The reaction WF6 → WF5* + F* (dissociative adsorption) on bare MgO(100) facet (1.41 nm² cell) was studied in r²SCAN+rVV10, where its W-O distance at the transition state (a bond that the reaction forms) equals 1.75 Å, its F-Mg distance at the transition state (a bond that the reaction forms) equals 2.95 Å, its W-F distance at the transition state (a bond that the reaction breaks) equals 2.02 Å and its lower bound on the transition state's imaginary frequency equals 110 cm-1.